Computed values

Ir₂Mn (space group P3̄m1, no. 164) by DFT (r2SCAN) → volume per atom 13.9 Å³/atom
Sn₃Rh₄Co₂Ti₂Li (space group P3̄m1, no. 164) by DFT (r2SCAN) → volume per atom 14.8 Å³/atom
TaFeSi (space group Pnma), no spin by DFT (r2SCAN) → volume per atom 13.2 Å³/atom
Al₂BaLi₄P₄ (space group Immm, no. 71) by DFT (r2SCAN) → volume per atom 18.4 Å³/atom
Mn₄SiO₁₀ (space group P4₂/m, no. 84) by r2SCAN+U → volume per atom 8.9 Å³/atom
ScTeI₇ (space group C2/m, no. 12) by r2SCAN+rVV10 → volume per atom 40.3 Å³/atom
Ag₃HSe₂O₈ (space group P1, no. 1) by DFT (r2SCAN) → volume per atom 13.7 Å³/atom
Ir₄₉W₃Hf₁₂ (space group Fm3̄m, no. 225) by DFT (r2SCAN) → volume per atom 15.1 Å³/atom
TiSc₂Si (space group I4̄, no. 82) by DFT (r2SCAN) → volume per atom 19.9 Å³/atom
Pd₆FeTm (space group P4/mmm, no. 123) by DFT (r2SCAN) → volume per atom 15.5 Å³/atom
AuRh₅C₄ (space group R3̄m, no. 166) by DFT (r2SCAN) → volume per atom 12.1 Å³/atom
Pd₅CoSi₂ (space group P1̄, no. 2) by DFT (r2SCAN) → volume per atom 14.2 Å³/atom